Simulation summary

Crystal, Case, Theory, Remark, H–Si separation at the saddle point for the bond that forms [Å], Si–O separation at the saddle point for the bond that forms [Å], dTS(O–H) of the bond cleaved in the reaction [Å], "Si-Si distance at the transition state, for a bond that the reaction breaks [Å]", Lower bound on the saddle-point imaginary frequency [cm-1]
"methylated amorphous SiO2 as a model for SiOCH, with 2.8 Si–CH3 nm⁻² and 1.4 OH nm⁻²", "reaction O-H* + Si2H6 → O-SiH3* + SiH4, cell footprint 1.45 nm²", r²SCAN+rVV10, one patch of a glass that a learned potential made; the slab may have a lower form, 2.09, 1.85, 1.06, 2.68, 587